DFT results

Compound	Space group	Case	Theory	Remark	Result
Zr3GeAs	Cmcm	-	HSE06	without LO-TO splitting	ω_max(Γ) 341 1/cm
Rb2LiAlH6	Fm-3m	-	MACE-MPA-0 (machine-learned potential)	-	mean atomic volume 13.4 A^3/atom
Ni3Tl2SeS	R3m	-	BEEF-vdW	-	E_form -0.23 eV per atom
Zr2TaNbGe2	Immm	-2.4% biaxial strain in the (001) plane	PBEsol	-	strain energy per atom 24.32 meV per atom; ⟨σ∥⟩ (tension positive) -9.228 GPa